Computed values

compound	symmetry	method	result
FeAgK₂Cl₆	P2₁/c	r²SCAN+U+rVV10	avg. Bader charge (K) 0.87 e; avg. Bader charge (Ag) 0.67 e; avg. Bader charge (Fe) 1.66 e; avg. Bader charge (Cl) -0.68 e
MgCrTi(PO4)3	R3c	r²SCAN+U	avg. Bader charge (Mg) 1.80 e; avg. Bader charge (Cr) 2.01 e; avg. Bader charge (Ti) 2.48 e; avg. Bader charge (P) 3.91 e; avg. Bader charge (O) -1.50 e
In₂Ni₈P	P4/mmm	r2SCAN meta-GGA	avg. Bader charge (Ni) -0.09 e; avg. Bader charge (In) 0.53 e; avg. Bader charge (P) -0.35 e
FeRhPd	I4mm	r2SCAN meta-GGA	avg. Bader charge (Fe) 0.73 e; avg. Bader charge (Rh) -0.36 e; avg. Bader charge (Pd) -0.36 e
SnIn₃Pt₂Ca₂	Cm	r2SCAN meta-GGA	avg. Bader charge (Ca) 1.40 e; avg. Bader charge (Pt) -1.58 e; avg. Bader charge (In) 0.12 e; avg. Bader charge (Sn) 0.00 e
CaSe₂O₆	P2₁/c	r2SCAN meta-GGA	avg. Bader charge (Ca) 1.68 e; avg. Bader charge (Se) 2.54 e; avg. Bader charge (O) -1.13 e
MnTlGeSe₃	P2₁/m	r²SCAN+rVV10	avg. Bader charge (Tl) 0.58 e; avg. Bader charge (Mn) 1.15 e; avg. Bader charge (Ge) 0.63 e; avg. Bader charge (Se) -0.79 e
LaPdSn3	Cmmm	r2SCAN meta-GGA	avg. Bader charge (La) 1.50 e; avg. Bader charge (Pd) -0.98 e; avg. Bader charge (Sn) -0.17 e
Sr2CaAu4Zn3	P-4m2	r2SCAN meta-GGA	avg. Bader charge (Sr) 1.44 e; avg. Bader charge (Ca) 1.34 e; avg. Bader charge (Au) -1.13 e; avg. Bader charge (Zn) 0.10 e
Ga₂CdCl₄	Pbam	r²SCAN+rVV10	avg. Bader charge (Cd) 1.22 e; avg. Bader charge (Ga) 0.74 e; avg. Bader charge (Cl) -0.67 e
C₂₀H₂₂N₂O₁₀S₂Zn	C2/m	r²SCAN+rVV10	avg. Bader charge (N) -1.34 e; avg. Bader charge (H) 0.28 e; avg. Bader charge (Zn) 1.41 e; avg. Bader charge (C) 0.09 e; avg. Bader charge (O) -1.35 e; avg. Bader charge (S) 3.38 e
Ce3O4Br	Cmcm	r²SCAN+U	avg. Bader charge (Ce) 2.09 e; avg. Bader charge (O) -1.37 e; avg. Bader charge (Br) -0.80 e
Zn₂Ag₅F₁₂	C2/m	r2SCAN meta-GGA	avg. Bader charge (Ag) 1.09 e; avg. Bader charge (Zn) 1.51 e; avg. Bader charge (F) -0.71 e
ordered PbI₀.₇₅Br₁.₂₅	P3m1	r²SCAN+rVV10	avg. Bader charge (Pb) 1.12 e; avg. Bader charge (I) -0.49 e; avg. Bader charge (Br) -0.60 e
C₈H₁₀BLiO₁₀	P-1	r²SCAN+rVV10	avg. Bader charge (Li) 0.92 e; avg. Bader charge (H) 0.04 e; avg. Bader charge (B) 2.42 e; avg. Bader charge (C) 1.11 e; avg. Bader charge (O) -1.26 e
InPd₂Ca₂	Cmmm	r2SCAN meta-GGA	avg. Bader charge (Ca) 1.37 e; avg. Bader charge (Pd) -1.10 e; avg. Bader charge (In) -0.53 e
Cu₅Na₂Si₄O₁₄	P-1	r²SCAN+U	avg. Bader charge (Na) 0.88 e; avg. Bader charge (Cu) 1.25 e; avg. Bader charge (Si) 3.32 e; avg. Bader charge (O) -1.52 e
CrZnTlSe₃	P2₁/m	r2SCAN meta-GGA	avg. Bader charge (Tl) 0.62 e; avg. Bader charge (Zn) 0.76 e; avg. Bader charge (Cr) 1.26 e; avg. Bader charge (Se) -0.88 e
Al₂Ir₂NiVTi₂	P-4m2	r2SCAN meta-GGA	avg. Bader charge (Ti) 1.43 e; avg. Bader charge (V) 0.58 e; avg. Bader charge (Ni) -0.62 e; avg. Bader charge (Ir) -3.21 e; avg. Bader charge (Al) 1.80 e
ZrGaAcO₅	C2/c	r2SCAN meta-GGA	avg. Bader charge (Ga) 1.90 e; avg. Bader charge (Ac) 2.34 e; avg. Bader charge (Zr) 2.69 e; avg. Bader charge (O) -1.39 e
V₂Te₉	C2/c	r²SCAN+rVV10	avg. Bader charge (V) 1.15 e; avg. Bader charge (Te) -0.26 e
Pt₄GdLi	F-43m	r2SCAN meta-GGA	avg. Bader charge (Li) 0.89 e; avg. Bader charge (Gd) 1.74 e; avg. Bader charge (Pt) -0.66 e
hexagonal elpasolite AlNaCs₂F₆	R-3m	r2SCAN meta-GGA	avg. Bader charge (Cs) 0.92 e; avg. Bader charge (Na) 0.90 e; avg. Bader charge (Al) 2.63 e; avg. Bader charge (F) -0.90 e
KReO4	I41/a	r2SCAN meta-GGA	avg. Bader charge (K) 0.90 e; avg. Bader charge (Re) 2.95 e; avg. Bader charge (O) -0.96 e